Computed values

r²SCAN predicts that HfTi2N4 (C2/c, No. 15) has a density ρ of 6.81 g cm⁻³, a formation energy with respect to competing phases of 81 meV/atom and an E_coh per atom of 6.66 eV per atom.
r²SCAN gives ZrFe (Cmcm) a density ρ of 6.97 g cm⁻³, a formation energy with respect to competing phases of 171 meV/atom, an E_coh per atom of 5.16 eV per atom and a density of states at the Fermi level of 0.94 per eV per atom.
r2SCAN+rVV10 gives MoSi2O7 (P2_1, No. 4) a ΔHf of -2.64 eV per atom.
r2SCAN+D4 gives disilver selenide (P-3m1, No. 164) a magnetic moment of 0.00 μB per atom.
r²SCAN gives BaCu3Ga5 (I4mm, No. 107) a cell volume per atom of 17.6 Å³ per atom.
HSE gives Sr3As4O12Br2 (P-3) a computed lowest direct bandgap of 4.67 eV.
r²SCAN predicts that tripotassium hydrogen diselenate (C2/m, No. 12) has a bulk modulus K of 26 GPa.
r²SCAN predicts that Co3Zn (Fm-3m, No. 225) has a bulk modulus K of 187 GPa.
r²SCAN predicts that InAl2MoO6 (P-3m1, No. 164) has a cell volume per atom of 10.6 Å³ per atom.
r²SCAN predicts that CaZn3S4 (P-42_1m, No. 113) has a computed electronic band gap of 2.44 eV.
r²SCAN gives NbFe2Rh3 (P-3m1, No. 164) a cell volume per atom of 13.9 Å³ per atom.
r2SCAN+rVV10 gives Ni2GeS4 (Pnma, No. 62) a density ρ of 4.38 g cm⁻³ and an E_coh per atom of 4.22 eV per atom.
r²SCAN predicts that VCu (Cmme, No. 67) has a computed electronic band gap of 0.00 eV.
r2SCAN+rVV10 gives Ta2SiO7 (P-1) a magnetic moment of 0.00 μB per atom.
r2SCAN+rVV10 predicts that NbFeNiAs (P2_1/m, No. 11) has a cell volume per atom of 13.5 Å³ per atom.
r2SCAN+rVV10 gives Li5AsO (C2/c) a ΔHf of -1.29 eV per atom.
r2SCAN+U predicts that BaNiInO4 (R-3, No. 148) has a ΔHf of -1.92 eV per atom.
r²SCAN predicts that NaAlHfSe4 (C2/m, No. 12) (remark: the crystal is unstable) has an energy cost of selenium loss to the elemental solid of 1.47 eV per Se atom.
r2SCAN+rVV10 predicts that the (010) surface of CdAlSbSe (Cc) has an IP of 5.33 eV.
r2SCAN+rVV10 gives GeAs2S5 (Cc, No. 9) (no spin) a density ρ of 3.20 g cm⁻³ and an E_coh per atom of 3.41 eV per atom.
r²SCAN predicts that the (100) surface of SrLa5Ni2N6 (P4mm, No. 99) has a surface formation energy of 0.75 J/m^2.
r²SCAN predicts that KNaTi2Te4 (P2/c, No. 13) has a cell volume per atom of 28.8 Å³ per atom.
optB86b-vdW predicts that Ra5Pb2Te4 (I4/mmm) has a cell volume per atom of 44.4 Å³ per atom.
HSE gives Li4BaTe3 (R-3m) a computed electronic band gap of 2.73 eV.
r²SCAN gives BiGaO3 (R-3) an ion-clamped dielectric constant (r²SCAN) of 4.21.
r²SCAN predicts that cesium strontium iodide (Cmcm, No. 63) has a ΔHf of -1.92 eV per atom.
r2SCAN+rVV10 gives cooperite (platinous sulfide) a density ρ of 10.22 g cm⁻³ and an E_coh per atom of 5.12 eV per atom. In the lab, PtS (P42/mmc) shows a density of 10.25 g/cm³ and a cohesive energy of 4.77 eV per atom (heats of formation).
r²SCAN gives the (10-10) surface of Co4NiRh (P-6) a surface formation energy of 2.46 J/m^2.
r²SCAN predicts that Sc2ZrRu (P4/mmm, No. 123) has a ΔHf of -0.30 eV per atom.
r²SCAN predicts that Sr5C2Te (Cm, No. 8) has a cell volume per atom of 38.3 Å³ per atom.
r²SCAN predicts that Ta5B2As (I4/mcm) has a density ρ of 14.79 g cm⁻³, a formation energy with respect to competing phases of -52 meV/atom, an E_coh per atom of 7.58 eV per atom and a density of states at the Fermi level of 0.20 per eV per atom.
r²SCAN gives GeIr2O5 (Pmc2_1, No. 26) a maximum atomic magnetic moment μ_max of 0.20 μB, a saturation magnetisation μ_0M_s of 0.00 T, an absolute DOS spin polarization at EF of 0.00 % and an energetic preference for ferromagnetism over the lowest-lying alternative ordering of -9 meV per magnetic atom.